Simulation summary

With DFT (PBEsol), we obtain for oxygen on the nitrogen site (O(N)) in V₄CP₂N [P3̄m1] (site fraction 1/4) a DOS within ~0.4 eV of E_F of 0.641 states/eV per atom. With hybrid DFT (HSE06), we obtain for a neutral Sr vacancy (12-fold site) in Sr3Pd4Sb4 [Pmmm] (33-atom cell) a DOS within ~0.4 eV of E_F of 0.273 states/eV per atom. With TM, we obtain for a neutral missing aluminum atom (v(Al)) in ordered ZrPtGa₀.₅Al₀.₅ [P6̄m2] (cell size N_atoms = 36) a DOS within ~0.4 eV of E_F of 0.677 states/eV per atom. Calculations on gold on the copper site (Au(Cu)) (site 3 of 3) in ScHf₂Cu₉ [C2/m] (site fraction 1/27) with OFR2 yield a DOS within ~0.4 eV of E_F of 0.801 states/eV per atom. Calculations on a neutral missing strontium atom (v(Sr)) in SrRh₄P₃ [P4/mmm] (cell size N_atoms = 32) with vdW-DF2 yield a DOS within ~0.4 eV of E_F of 0.397 states/eV per atom. Calculations on Mg₂Sc₆C [Fm3̄m] with DFT (LDA) yield a DOS within ~0.4 eV of E_F of 1.224 states/eV per atom. Calculations on a neutral missing cobalt atom (v(Co)) (site 2 of 5) in Fe₅Co₅PtNi [Imm2] (cell size N_atoms = 24) with DFT (r2SCAN) yield a DOS within ~0.4 eV of E_F of 0.479 states/eV per atom, a spin polarization ratio near the Fermi energy of -48.32 %, a net spin magnetization integrated over the cell of 48.36 μB and a max. atomic spin moment m_s of 3.271 μB. With r2SCAN+D3(BJ)-ATM, we obtain for a neutral missing antimony atom (v(Sb)) in Ti₂SbS [R3m] (cell size N_atoms = 52) a DOS within ~0.4 eV of E_F of 0.647 states/eV per atom. With DFT (PBEsol), we obtain for a neutral missing molybdenum atom (v(Mo)) in ordered TaW₁.₅Mo₀.₅N₃ [P3m1] (cell size N_atoms = 48) a DOS within ~0.4 eV of E_F of 0.505 states/eV per atom. With DFT (PBEsol), we obtain for Au₅Ag₆Ga [C2/m] a DOS within ~0.4 eV of E_F of 0.293 states/eV per atom. With BEEF-vdW, we obtain for niobium on the tantalum site (Nb(Ta)) (site 3 of 3) in Ta₆VC₇ [R3̄m] (x_Nb = 4.17%) (remark: doubtful: the cells may differ in a second way, such as a distortion that only some of them made, so their differences needn't come from the stated change) a DOS within ~0.4 eV of E_F of 0.362 states/eV per atom. Calculations on NbPd₆Cu [P4/mmm] with rev-vdW-DF2 yield a DOS within ~0.4 eV of E_F of 0.759 states/eV per atom. With SCAN+rVV10, we obtain for a neutral missing carbon atom (v(C)) (next to 6 Ti) in ordered Zr₀.₅Ti₁.₅CS [P3m1] (cell size N_atoms = 32) a DOS within ~0.4 eV of E_F of 0.422 states/eV per atom. Calculations on Zr₃Ti₂Sb₃ [P6₃/mcm] with DFT (r2SCAN) yield a DOS within ~0.4 eV of E_F of 0.840 states/eV per atom. Calculations on hafnium on the calcium site (Hf(Ca)) (site 2 of 3) in ordered Sr₀.₃₇₅Ca₀.₆₂₅ [Cmmm] (site fraction 1/20) with DFT (PBEsol) yield a DOS within ~0.4 eV of E_F of 1.364 states/eV per atom. With r2SCAN-L, we obtain for lead on the silver site (Pb(Ag)) in Ti₃Ag₂ [I4/mmm] (site fraction 1/18) a DOS within ~0.4 eV of E_F of 1.086 states/eV per atom. With hybrid DFT (HSE06), we obtain for SrPt₂Si [P3₂12] a DOS within ~0.4 eV of E_F of 0.299 states/eV per atom. With hybrid DFT (HSE06), we obtain for a neutral Zr-on-Pt antisite in ZrPtPdIn [F-43m] (32-atom cell) a DOS within ~0.4 eV of E_F of 0.492 states/eV per atom. With hybrid DFT (HSE06), we obtain for the neutral strontium self-interstitial (Srᵢ) in Sr₃Ru₄Sn₄ [I4̄2m] (cell size N_atoms = 33) a DOS within ~0.4 eV of E_F of 0.501 states/eV per atom. Calculations on selenium on the chlorine site (Se(Cl)) in La₃Ga₄Cl [I4/mcm] (site fraction 1/4) with DFT (r2SCAN) yield a DOS within ~0.4 eV of E_F of 0.331 states/eV per atom. With r2SCAN+D3(BJ), we obtain for ZnRu7Si8 [Cmmm] (middle pair) a DOS within ~0.4 eV of E_F of 0.219 states/eV per atom and an E(pair) − E(isolated defects) of -0.133 eV. With DFT (PBEsol), we obtain for MnGe₂ [Fmmm] a DOS within ~0.4 eV of E_F of 0.500 states/eV per atom, a spin polarization ratio near the Fermi energy of 46.61 %, a max. atomic spin moment m_s of 1.152 μB, a MCA energy (positive for easy-axis anisotropy) of 0.013 meV atom⁻¹, a volumetric magnetocrystalline anisotropy K_mc (positive for easy axis, negative for easy plane) of 0.159 MJ/m³ and a μ_orb of the most magnetic element of 0.011 μB. With MVS, we obtain for MnFe₃Si₈ [P4/mmm] a DOS within ~0.4 eV of E_F of 0.402 states/eV per atom, a spin polarization ratio near the Fermi energy of 8.52 % and a max. atomic spin moment m_s of 0.718 μB. With TM, we obtain for a neutral Ag-on-V antisite in Ag2V3S6Se [P31m] (36-atom cell) a DOS within ~0.4 eV of E_F of 0.330 states/eV per atom. With DFT (PBEsol), we obtain for TiWSi₄ [C2/m] a DOS within ~0.4 eV of E_F of 0.448 states/eV per atom. Calculations on arsenic on the selenium site (As(Se)) in TlAuSe [C2/m] (site fraction 1/12) with hybrid DFT (HSE06) (remark: doubtful: the average over energy may be far from the value at the Fermi level itself, and can even change the other way) yield a DOS within ~0.4 eV of E_F of 0.104 states/eV per atom. With DFT (r2SCAN), we obtain for In₁₀N₂As₃PSb₄ [Pm] a DOS within ~0.4 eV of E_F of 0.103 states/eV per atom. With mBEEF, we obtain for the (110) surface of GeSiC [I41md] (5.9 Å film) a DOS within ~0.4 eV of E_F of 0.305 states/eV per atom. Calculations on neutral antisite niobium on the rhodium sublattice (Nb(Rh)) (next to 12 Rh) in NbRh₇ [Fm3̄m] (cell size N_atoms = 32) with hybrid DFT (HSE06) yield a DOS within ~0.4 eV of E_F of 0.723 states/eV per atom. Calculations on a neutral missing oxygen atom (v(O)) in BaSr₂InO [P4/mmm] (cell size N_atoms = 30) with EV93 yield a DOS within ~0.4 eV of E_F of 0.726 states/eV per atom. With DFT (PBEsol), we obtain for Y6RuGa2 [P31m] (remark: doubtful: the average over energy may be far from the value at the Fermi level itself, and can even change the other way) a DOS within ~0.4 eV of E_F of 1.026 states/eV per atom. With rev-vdW-DF2, we obtain for lead on the zirconium site (Pb(Zr)) in Hf₂ZrNbN₄ [R3̄m] (site fraction 1/4) a DOS within ~0.4 eV of E_F of 0.335 states/eV per atom.